DFT results

crystal  space group  functional  magnetisation [T]  spin polarisation at Fermi level [%]
HfMnRh2  P4/mmm  r²SCAN  0.89  -55